| Crystal | Case | Method | Result |
|---|---|---|---|
| gas-phase ligand exchange MoCp(CO)2(NO) + Al(CH3)3 → Mo(CH3)(CO)2(NO) + Al(CH3)2Cp | - | ωB97X-D3(BJ) | reacting Mo-C bond length in reactant 1 2.34 Å; Mayer bond order in reactant 1 of the Mo–C bond involved in the reaction 1.78; Hirshfeld charge of Mo in the first reactant 0.36 e; r(Al-C) for the reacting bond of reactant 2 1.96 Å; Mayer bond order of the reacting Al-C bond in the second reactant 1.05; Al Hirshfeld charge (reactant 2) 0.59 e |
| the gas-phase silylation Mo(CH2CHCH2)Cp(CO)2 + SiH2Cl2 → Mo(SiHCl2)Cp(CO)2 + CH3CHCH2 | - | ωB97X-D3(BJ) | reacting Mo-C bond length in reactant 1 2.20 Å; Mayer bond order in reactant 1 of the Mo–C bond involved in the reaction 1.98; Hirshfeld charge of Mo in the first reactant 0.38 e; r(H-Si) for the reacting bond of reactant 2 1.47 Å; Mayer bond order of the reacting H-Si bond in the second reactant 0.94 |
| transition state of the gas-phase reaction MoH2Cp2 + SiF(OSiH3)3 → MoH2CpF + Si(OSiH3)3(cyclo[CHCHCHCHCH]) | singlet path; second reactant: a molecular model of a fluoride; surface modeled: silica | ωB97X-D3(BJ) | distance between the Mo and C atoms of the bond being broken 2.19 Å; bond order (Mayer) of the Mo–C bond undergoing cleavage 2.51; distance between the Si and F atoms of the bond being broken 1.80 Å; bond order (Mayer) of the Si–F bond undergoing cleavage 0.63; r_Mo–F (forming bond) 2.55 Å; Mayer bond order of the forming Mo-F bond 0.16 |
| transition state of the gas-phase ligand exchange MoH2(EtCp)2 + AlH3 → MoH3(EtCp) + AlH2(EtCp) | 2-step reaction in the singlet state, step 1 | ωB97X-D3(BJ) | scissile Mo–C bond distance 2.19 Å; Mayer bond order for the molybdenum–carbon bond that undergoes cleavage in the reaction 1.97; scissile Al–H bond distance 1.61 Å; Mayer bond order for the aluminum–hydrogen bond that undergoes cleavage in the reaction 0.74; molybdenum–hydrogen distance for the bond that the reaction forms 2.29 Å; Mayer bond order for the molybdenum–hydrogen bond established in the course of the reaction 0.20 |